formula & space group & system & method & remark & result \\
\hline
amorphous gallium-zinc oxide (5:1 Ga:Zn) & - & Ga atom (neighbours O at 1.85, 1.88 and 1.89 Å; H at 1.56 Å; nearest metal Ga at 2.92 Å; 1.56 Å from the defect) at interstitial H (charge -1; as H on metal; nearest metals Ga at 1.6 Å, Ga at 2.6 Å, Ga at 2.7 Å, Ga at 2.8 Å and Zn at 2.9 Å) & r2SCAN ΔSCF & not checked against measurements; a learned potential made the glass; usually not the lowest form at this charge; without the cell's charged background, about 0.2 eV higher per unit of positive charge & XPS chemical shift ΔE_b of the Ga 2p level relative to its mean in the defect-free film 0.17 eV \\
amorphous indium-gallium oxide (1:2 In:Ga) & - & Ga atom (with a share of the trapped electrons; neighbours O at 1.85, 1.93 and 2.02 Å; nearest metal Ga at 2.47 Å; 1.75 Å from the defect) at an O vacancy holding one H (charge -1; as H on metal; the missing O was bonded to 2 Ga; nearest metals Ga at 1.4 Å, Ga at 1.7 Å, Ga at 2.6 Å, In at 2.9 Å and In at 3.5 Å) & LAK ΔSCF on r2SCAN geometries & not checked against measurements; a learned potential made the glass; metals trap two of the electrons, and in HSE06 such forms are almost never as stable as charge +1; without the cell's charged background, about 0.2 eV higher per unit of positive charge & XPS chemical shift ΔE_b of the Ga 2p level relative to its mean in the defect-free film -0.54 eV \\
Ga₂O₃ (amorphous) & - & Ga atom (with a share of the trapped electrons; neighbours O at 2.11, 2.17 and 2.18 Å; nearest metal Ga at 3.08 Å; 3.15 Å from the defect) at interstitial H (charge -1; as a hydroxyl; nearest metals Ga at 2.5 Å, Ga at 2.6 Å, Ga at 2.9 Å, Ga at 3.2 Å and Ga at 3.2 Å) & HSE06 ΔSCF on r2SCAN geometries & not checked against measurements; a learned potential made the glass; it may ionize in a larger cell; metals trap two of the electrons; without the cell's charged background, about 0.2 eV higher per unit of positive charge & XPS chemical shift ΔE_b of the Ga 2p level relative to its mean in the defect-free film -1.89 eV \\
amorphous phase of In-Ga-Zn-O with 2:1:3 cation stoichiometry & - & Ga atom (neighbours O at 1.82, 1.82, 1.87 and 1.91 Å; nearest metal Ga at 2.89 Å; 2.25 Å from the defect) at interstitial H (charge +1; as a hydroxyl; nearest metals Ga at 2.2 Å, Zn at 2.4 Å, Zn at 2.6 Å, Ga at 2.9 Å and In at 2.9 Å) & LAK ΔSCF on r2SCAN geometries & not checked against measurements; a learned potential made the glass; without the cell's charged background, about 0.2 eV higher per unit of positive charge & XPS chemical shift ΔE_b of the Ga 2p level relative to its mean in the defect-free film 0.35 eV \\
wurtzite GaN & P63mc & Be on Ga's site next to a vacancy of N, charge +2, atom: Ga with 3 N at 1.86 to 1.87 Å, 2.3 Å from the defect & PBEsol ΔSCF on r2SCAN geometries & such values missed their lab check, which had only other elements & ΔBE(Ga 2p) vs. defect-free bulk 1.57 eV \\
amorphous gallium-zinc oxide (1:5 Ga:Zn) & - & Ga atom (neighbours O at 1.83, 1.85 and 1.90 Å; H at 1.65 Å; nearest metal Ga at 3.09 Å; 1.65 Å from the defect) at an O vacancy holding one H (charge +1; as H on metal; the missing O was bonded to 1 Ga and 2 Zn; nearest metals Ga at 1.8 Å, Zn at 1.9 Å, Zn at 2.4 Å, Zn at 3.3 Å and Zn at 3.6 Å) & HSE06 ΔSCF on r2SCAN geometries & not checked against measurements; a learned potential made the glass; without the cell's charged background, about 0.2 eV higher per unit of positive charge & XPS chemical shift ΔE_b of the Ga 2p level relative to its mean in the defect-free film 0.46 eV \\
amorphous phase of In-Ga-Zn-O with 3:2:1 cation stoichiometry & - & Ga atom (neighbours O at 1.84, 1.90, 1.93 and 1.95 Å; H at 1.69 Å; nearest metal Zn at 2.93 Å; 1.69 Å from the defect) at an O vacancy with one H 6.8 Å away (charge +1; as H on metal; the missing O was bonded to 2 In, 1 Ga and 1 Zn; the metals nearest to the vacant site are Zn at 1.9 Å, In at 1.9 Å, Ga at 2.3 Å, In at 2.5 Å and In at 3.4 Å) & LAK ΔSCF on r2SCAN geometries & not checked against measurements; a learned potential made the glass; includes a lasting rearrangement of the glass; without the cell's charged background, about 0.2 eV higher per unit of positive charge & XPS chemical shift ΔE_b of the Ga 2p level relative to its mean in the defect-free film -0.45 eV \\
amorphous gallium-zinc oxide (2:1 Ga:Zn) & - & Ga atom (neighbours O at 1.84, 1.84 and 1.93 Å; H at 1.55 Å; nearest metal Ga at 2.70 Å; 1.55 Å from the defect) at an O vacancy with one H 3.4 Å away (charge +1; as H on metal; the missing O was bonded to 2 Ga and 1 Zn; the metals nearest to the vacant site are Ga at 1.7 Å, Ga at 2.0 Å, Zn at 2.1 Å, Ga at 3.3 Å and Zn at 3.4 Å) & LAK ΔSCF on r2SCAN geometries & not checked against measurements; a learned potential made the glass; without the cell's charged background, about 0.2 eV higher per unit of positive charge & XPS chemical shift ΔE_b of the Ga 2p level relative to its mean in the defect-free film -0.36 eV \\
non-crystalline InGaZnO₄ formed by cooling at 3 kelvin per picosecond & - & Ga atom (with a share of the trapped electrons; neighbours O at 1.93, 2.03, 2.03 and 2.07 Å; nearest metal Ga at 2.60 Å; 1.21 Å from the defect) at an O vacancy with one H 3.7 Å away (charge -1; as H on metal; the missing O was bonded to 1 In, 1 Ga and 2 Zn; the metals nearest to the vacant site are Ga at 1.2 Å, Ga at 1.7 Å, Ga at 2.8 Å, Zn at 3.0 Å and In at 3.3 Å) & r2SCAN ΔSCF & not checked against measurements; a learned potential made the glass; it may ionize in a larger cell; metals trap two of the electrons, and in HSE06 such forms are almost never as stable as charge +1; without the cell's charged background, about 0.2 eV higher per unit of positive charge & XPS chemical shift ΔE_b of the Ga 2p level relative to its mean in the defect-free film -0.46 eV \\
amorphous gallium-zinc oxide (1:1 Ga:Zn) & - & Ga atom (with a share of the trapped electrons; neighbours O at 1.85, 1.97 and 2.00 Å; nearest metal Zn at 2.40 Å; 1.68 Å from the defect) at an O vacancy (charge 0; the missing O was bonded to 2 Ga and 1 Zn; nearest metals Zn at 1.4 Å, Ga at 1.7 Å, Ga at 3.0 Å, Ga at 3.1 Å and Ga at 3.4 Å) & LAK ΔSCF on r2SCAN geometries & not checked against measurements; a learned potential made the glass & XPS chemical shift ΔE_b of the Ga 2p level relative to its mean in the defect-free film -0.77 eV \\
amorphous-Al₂O₃/β-Ga₂O₃(-201) stack & - & Ga atom (bonded to 4 O at 1.81 to 1.95 Å; 2.4 Å from the defect's centre; 4.0 Å into the β-Ga2O3 from the interface) at interstitial H (charge +1; 4.0 Å into the β-Ga2O3 from the interface) in a stack & PBEsol ΔSCF on HSE06 geometries & atoms' shifts narrowly missed their lab check; one small model of the interface; the glass has partly ordered & ΔE_B(Ga 2p) relative to the mean line in defect-free β-Ga₂O₃ 0.62 eV; initial-state part of the Ga 2p shift (relative to the mean line inside the β-Ga2O3 without the defect) 0.74 eV; final-state (screening) part of the Ga 2p shift (relative to the mean line inside the β-Ga2O3 without the defect) -0.12 eV \\
GaAs & - & Sn_{Ga}-As_{Ga}, charge +1, atom: Ga with 4 As at 2.44 to 2.47 Å, 4.0 Å from the defect & PBEsol ΔSCF on r2SCAN geometries & such values missed their lab check, which had only other elements; one k-point can split like atoms by about 0.3 eV & ΔBE(Ga 2p) vs. defect-free bulk 0.28 eV \\
amorphous In-Ga-Zn oxide (In:Ga:Zn = 1:4:1) & - & Ga atom (with a share of the trapped electrons; neighbours O at 1.93, 1.95 and 2.14 Å; H at 1.80 Å; nearest metal Ga at 2.47 Å; 1.28 Å from the defect) at an O vacancy holding one H (charge -1; as H on metal; the missing O was bonded to 2 Ga and 1 Zn; nearest metals Ga at 1.3 Å, Ga at 1.7 Å, Zn at 2.1 Å, Ga at 3.0 Å and Ga at 3.5 Å) & HSE06 ΔSCF on r2SCAN geometries & not checked against measurements; a learned potential made the glass; metals trap two of the electrons, and in HSE06 such forms are almost never as stable as charge +1; without the cell's charged background, about 0.2 eV higher per unit of positive charge & XPS chemical shift ΔE_b of the Ga 2p level relative to its mean in the defect-free film -0.51 eV \\
amorphous gallium-zinc oxide (1:2 Ga:Zn) & - & Ga atom (neighbours O at 1.75, 1.78 and 1.80 Å; nearest metal Zn at 3.12 Å; 2.46 Å from the defect) at an O vacancy (charge +2; the missing O was bonded to 1 Ga and 2 Zn; nearest metals Zn at 2.1 Å, Zn at 2.1 Å, Ga at 2.5 Å, Zn at 2.9 Å and Zn at 3.3 Å) & r2SCAN ΔSCF & not checked against measurements; a learned potential made the glass; includes a lasting rearrangement of the glass; without the cell's charged background, about 0.2 eV higher per unit of positive charge & XPS chemical shift ΔE_b of the Ga 2p level relative to its mean in the defect-free film 0.95 eV \\
amorphous indium-gallium oxide (1:1 In:Ga) & - & Ga atom (neighbours O at 1.86, 1.92, 1.94, 2.04, 2.10 and 2.21 Å; nearest metal Ga at 2.75 Å), melt-quench model no. 6, without defects & LAK ΔSCF on r2SCAN geometries & not checked against measurements; a learned potential made the glass & XPS chemical shift ΔE_b of the Ga 2p level relative to its mean in the defect-free film -0.26 eV \\
GaN(0001)–Al₂O₃ interface structure & - & Ga atom (bonded to 3 N at 1.91 to 1.93 Å and 1 O at 1.99 Å; 3.9 Å from the defect's centre; 0.9 Å into the GaN from the interface at the Ga face (0001) of GaN) at an O vacancy with added H (charge +3; 2.7 Å into the amorphous Al2O3 from the interface at the Ga face (0001) of GaN) in a stack & PBEsol ΔSCF on HSE06 geometries & atoms' shifts narrowly missed their lab check; one small model of the interface; the glass has partly ordered; includes a wider rearrangement of the stack; atoms move off their sites; the passivant doesn't stay bonded at the defect & XPS binding-energy shift of Ga 2p from the same atom's defect-free value 1.13 eV; initial-state component of the Ga 2p CLS vs. the same atom in the defect-free cell 1.17 eV; Ga 2p chemical shift due to final-state effects, relative to the same atom in the defect-free system -0.04 eV \\
amorphous SiO2 on amorphous InGaZnO4 & - & Ga atom (bonded to 4 O at 1.80 to 1.92 Å; 4.8 Å from the defect's centre; 3.7 Å into the amorphous InGaZnO4 from the interface) at an O vacancy with added N (charge +5; 0.5 Å into the amorphous InGaZnO4 from the interface) in a stack & r2SCAN ΔSCF on HSE06 geometries & atoms' shifts narrowly missed their lab check; one small model of the interface; includes a wider rearrangement of the stack; an unsure alignment; atoms move off their sites; the passivant doesn't stay bonded at the defect & XPS binding-energy shift of Ga 2p from the same atom's defect-free value 0.59 eV \\
rutile (TiO₂) & - & Mg_{Ti}-Ga_{Ti}, charge -3, atom: Ga with 6 O at 1.93 to 2.00 Å, part of the defect & r2SCAN ΔSCF & such values missed their lab check, which had only other elements & Ga 2p XPS chemical shift vs. Ga on the Ti site (q = -1) -0.10 eV; initial-state Ga 2p binding-energy shift with respect to the Ga_Ti defect with charge -1 -0.10 eV; Ga 2p XPS shift due to final-state effects (referenced to gallium substituting for titanium in the -1 charge state) 0.00 eV \\
amorphous phase of In-Ga-Zn-O with 1:2:1 cation stoichiometry & - & nearest metal to an H on metal at an O vacancy holding two H (charge +2) & HSE06 ΔSCF on r2SCAN geometries & not checked against measurements; a learned potential made the glass; without the cell's charged background, about 0.2 eV higher per unit of positive charge; some sites include a lasting rearrangement of the glass & mean shift in Ga 2p core-electron binding energy (ΔCEBE) across 4 sites where the atom is gallium, measured from that element's average in the defect-free film 0.03 eV; minimum Ga 2p core-level binding-energy shift over 4 Ga sites (relative to the Ga mean in the defect-free film) -0.23 eV; E_b(Ga 2p, highest of 4 Ga sites) − E_b(Ga 2p, defect-free film mean) 0.16 eV \\
zinc-blende GaP & F-43m & Ge on P's site, charge -1, atom: Ga with 1 Ge at 2.37 Å and 3 P at 2.37 Å, 2.4 Å from the defect & r2SCAN ΔSCF & such values missed their lab check, which had only other elements; one k-point can split like atoms by about 0.3 eV & ΔBE(Ga 2p) vs. defect-free bulk -0.74 eV; Ga 2p initial-state CLS vs. defect-free bulk -0.67 eV; final-state contribution to the Ga 2p core-level shift relative to the perfect crystal -0.07 eV \\
amorphous indium-gallium oxide (3:1 In:Ga) & - & Ga atom (with a share of the trapped electrons; neighbours O at 1.84, 1.85 and 2.01 Å; nearest metal In at 2.68 Å; 1.64 Å from the defect) at an O vacancy (charge 0; the missing O was bonded to 2 In and 1 Ga; nearest metals In at 1.6 Å, Ga at 1.6 Å, In at 2.3 Å, In at 3.2 Å and Ga at 3.5 Å) & HSE06 ΔSCF on r2SCAN geometries & not checked against measurements; a learned potential made the glass & XPS chemical shift ΔE_b of the Ga 2p level relative to its mean in the defect-free film -0.33 eV \\
SiO2 on the polar faces of GaN & - & Ga atom (bonded to 3 O at 1.77 to 1.95 Å and 1 N at 1.95 Å; 2.4 Å from the defect's centre; 1.2 Å into the amorphous SiO2 from the interface at the N face (000-1) of GaN) at interstitial H (charge +1; 3.4 Å into the amorphous SiO2 from the interface at the N face (000-1) of GaN) in a stack & HSE06 ΔSCF & atoms' shifts narrowly missed their lab check; one small model of the interface; includes this model's interface dipole & shift in the gallium 2p core-electron binding energy from its mean inside the pristine GaN 1.23 eV \\
amorphous In-Ga oxide (In:Ga = 2:1) & - & Ga atom (with a share of the trapped electrons; neighbours O at 1.82, 1.95 and 2.02 Å; nearest metal Ga at 2.49 Å; 2.31 Å from the defect) at an O vacancy holding one H (charge -1; as H on metal; the missing O was bonded to 2 In and 2 Ga; nearest metals In at 1.9 Å, Ga at 2.1 Å, In at 2.2 Å, Ga at 2.3 Å and Ga at 3.4 Å) & HSE06 ΔSCF on r2SCAN geometries & not checked against measurements; a learned potential made the glass; it may ionize in a larger cell; metals trap two of the electrons, and in HSE06 such forms are almost never as stable as charge +1; includes a lasting rearrangement of the glass; without the cell's charged background, about 0.2 eV higher per unit of positive charge & XPS chemical shift ΔE_b of the Ga 2p level relative to its mean in the defect-free film -0.57 eV \\